Computed values

r2SCAN+rVV10 run on Cl-covered Ge(110), reaction PH3(g) + Cl* → PH2* + HCl(g) (exchange with a surface group; the two bonds swap partners) at a surface Ge atom, 1.36 nm² cell (remark: includes the strain of a crowded layer) finished: d(P–Ge) at the TS (bond formed) = 2.36 Å, d(H–Cl) at the TS (bond formed) = 1.37 Å, d(P–H) at the TS (bond cleaved) = 1.87 Å, d(Ge–Cl) at the TS (bond cleaved) = 3.30 Å, lower-bound estimate of the transition structure's imaginary frequency = 104 cm-1